Simulation summary

Within RPBE at r2SCAN's lattice, the oxygen–vacancy complex (ON–VN) in β-Si₃N₄ (net charge 0, C1 with pseudo-Cs symmetry) is found to have an average O–Si bond length over 2 bonds to the defect O of 1.669 Å.
Within r2SCAN, the nitrogen–oxygen complex (Nᵢ–Oᵢ) in Si (Cs-symmetric defect, net charge -1) is found to have a mean bond length d_O–Si from the defect O to its 2 nearest Si atoms (64-atom host supercell, 1×1×1 k-mesh) of 1.647 Å, a mean bond length d_N–Si from the defect N to its 3 nearest Si atoms (64-atom host supercell, 1×1×1 k-mesh) of 1.737 Å and a total spin magnetic moment of 0 Bohr magnetons.
Within RPBE at r2SCAN's lattice, Al on Si's site next to O on C's site in 4H-SiC in P63mc (4H polytype, charge -1, C1 symmetry) (remark: the structure may be metastable in r2SCAN) is found to have an average O–Si bond length over 2 bonds to the defect O of 1.752 Å.